r²SCAN+U gives a (0001) slab of BaNiTeO<sub>6</sub> in No. 149 (on: anion) a ΔE<sub>ads</sub> (CH<sub>3</sub>, anion site) of -0.48 eV. r²SCAN+U gives a (100) slab of cubic ZrV<sub>2</sub>O<sub>7</sub> in No. 205 (on: anion) a ΔE<sub>ads</sub> (CH<sub>3</sub>, anion site) of 0.75 eV.